DFT results

Task: estimate the r2SCAN result for KCrS2 (space group R-3m) (-3.6% biaxial strain in the (0001) plane).
Answer: lattice constant a 3.517 Å, lattice constant c 21.73 Å, density 3.322 g/cm³, mean distance to the nearest neighbour 2.581 Å, shortest distance from K to its first shell of neighbours 3.080 Å and longest distance from K to its first shell of neighbours 3.080 Å
Measurements on unstrained KCrS2 (NaHF2 type, R-3m) find a = 3.62, c = 21.16 Å (hexagonal axes).

Q: What does RPBE give for Ba2TiRuO6 (space group Fm-3m, cubic)?
A: The magnetic moment is 0.20 μB per atom.